Computed values

r²SCAN+D3(BJ) run on Bi5AsSb2Se4Te8 (space group Pm) finished: electron band mass = 0.20 mₑ
r²SCAN+SOC run on Sc2Pt4AlSi (space group Amm2) (remark: doubtful: it includes the strain energy of another functional's geometry) finished: formation energy = -1.20 eV/atom
DFT-PBEsol run on WPd9Zn2 (space group P4/mmm), Au substituting for Pd (site 3 of 4), 2.78% Au finished: D(E) averaged from about 0.4 eV below to about 0.4 eV above E_F = 0.658 states/eV per atom
r²SCAN+SOC run on ScZr3Ru4 (space group R-3m) (remark: doubtful: it includes the strain energy of another functional's geometry) finished: formation energy = -0.75 eV/atom